harmonic transition-state theory on rev-vdW-DF2 gives the elementary step Ir(CH$_2$CHCH$_2$)(CO)$_3$* → Ir(CO)$_3$* + CH$_2$CHCH$_2$* on Ir(211) at an H precoverage of 5.5 nm⁻² (slab area 1.82 × 10⁻¹⁴ cm² per cell) (remark: this method missed its lab check on clean surfaces' barriers; the barrier may be far too high, as the path may not begin at the reactant's lowest pose; may be too fast, as any rise to the separated fragments isn't counted) a log10 of the reaction probability per collision from the gas (300 °C, if the layer doesn't block it) of 0.0.